compound  system  theory  remark  initial-state part of the Hf 4f shift (relative to the same atom without the defect) [eV]
amorphous HfO2 on amorphous Al2O3  Hf atom (bonded to 6 O at 2.04 to 2.24 Å; 2.3 Å from the defect's centre; 3.7 Å into the amorphous HfO2 from the interface) at an O vacancy (charge +1; spin moment 1 μB; 4.1 Å into the amorphous HfO2 from the interface) in a stack  PBEsol ΔSCF on HSE06 geometries  atoms' shifts narrowly missed their lab check; one small model of the interface; includes a wider rearrangement of the stack; the frozen core made Hf's shifts 21% too large in test molecules  0.14